Simulation summary

Compound, Symmetry, Method, Result
hexagonal AgSrAs, "P-6m2, No. 187", DFT (r2SCAN), density of states within about 0.4 eV of the Fermi energy 0.142 states/eV per atom; highest Gamma-point phonon wavenumber of the calculated cell 207.9 cm⁻¹
orthorhombic Ga3ZnMn4Ge4, "Amm2, No. 38", DFT-PBEsol, density of states within about 0.4 eV of the Fermi energy 0.482 states/eV per atom; DOS spin polarization near E_F -29.19 %; arithmetic mean of the Voigt and Reuss shear moduli 72.90 GPa; polycrystalline Young's modulus (Hill) 184.8 GPa; highest Gamma-point phonon wavenumber of the calculated cell 302.4 cm⁻¹; maximum site-projected spin moment 1.948 Bohr magnetons
rhombohedral CuPd, "R-3m, No. 166", vdW-DF-cx, density of states within about 0.4 eV of the Fermi energy 1.110 states/eV per atom
orthorhombic GaZn2Ir6Hf3, "Immm, No. 71", HSEsol, density of states within about 0.4 eV of the Fermi energy 0.210 states/eV per atom